Calculations on a surface Hf atom (bonded to 6 O, and to F of the adsorbate; 3.3 Å below the adsorbate-free surface's top heavy atom; one of 2 alike) beside intact adsorbed TaF5 on amorphous HfO2 with 6.7 OH per nm² (coverage 0.84 per nm²) with r2SCAN ΔSCF on r2SCAN+rVV10 geometries (remark: its lab check passed, but had no case like this; one small patch, and a learned potential made the glass; its calibration, in a metal, may not carry over; less sure for a transition metal in a compound) yield a Hf 4f7/2 binding energy (referenced to the vacuum level of the adsorbate-free surface, calibrated to one measured line) of 20.78 eV.